Simulation summary

We ran r2SCAN-D4//ωB97X-D3(BJ) on the reactant complex of the gas-phase ligand exchange AlHF2 + AlH3 → AlH2F + AlH2F (singlet) (remark: not checked against measurements) and found that its enthalpy at 298 K relative to the separated reactants is -133.8 kJ/mol.
When the Cl_O defect in a-Ga-Zn-O (Ga/Zn = 2/1) (at an O site originally bonded to Ga at 1.84 Å, Ga at 1.88 Å, Zn at 1.96 Å) is calculated with HISS (remark: a learned potential made the glass; not checked against measurements; one site in one model), the Fermi level, counted upwards from the conduction band minimum, at which the ion takes two electrons and parts into a neutral O vacancy and a distant ion (charge +1) is -0.37 eV.